Calculated properties

TiCrAlC in P3m1, P3m1 order with 33% unlike pairs
functional: LDA
remark: doubtful: it includes the strain energy of another functional's geometry
formation energy from the elements: -0.51 eV/atom

RuNi2Cu in P-6m2
functional: GGA-PBE
formation energy from the elements: 0.09 eV/atom

Ba2Mn3As4 in I222
functional: GGA-PBE
formation energy from the elements: -0.62 eV/atom

NbZrN2 in P-6m2
functional: GGA-PBE
formation energy from the elements: -1.40 eV/atom

Cd3ZnTe4 in Cm
functional: revPBE+D3(BJ)
remark: doubtful: it includes the strain energy of another functional's geometry
formation energy from the elements: -0.26 eV/atom

KZn2 in Fd-3m
functional: SevenNet-0 (machine-learned potential)
formation energy from the elements: 0.05 eV/atom

Pb2TiZrO6 in Pmm2
functional: TPSS
remark: doubtful: it includes the strain energy of another functional's geometry
formation energy from the elements: -2.44 eV/atom

Cd4TeSeS2 in Cm
functional: SevenNet-l3i5 (machine-learned potential)
formation energy from the elements: -0.57 eV/atom

FeCoPtNi in Pmmm
functional: GGA-PBEsol
formation energy from the elements: -0.13 eV/atom

LiPbN in P42/mmc
functional: r²SCAN
formation energy from the elements: 0.19 eV/atom

Mg3ZnGe2O8 in R-3m
functional: AM05
formation energy from the elements: -2.10 eV/atom

Nb3TaC4 in R-3m
functional: GGA-PBE
formation energy from the elements: -0.63 eV/atom